Q: What does rMS-RPBEl give for the (100) surface of CaPt2AlGe (P4/nmm) (4.1 Å film) (remark: doubtful)?
A: The DOS near E_F (about ±0.2 eV) is 0.387 states/eV per atom.

Task: estimate the optPBE-vdW result for Ti substituting for V in NiVO4 (Imma) (1 in 6) (remark: doubtful: it includes the strain energy of another functional's geometry).
Answer: substitutional energy -0.82 eV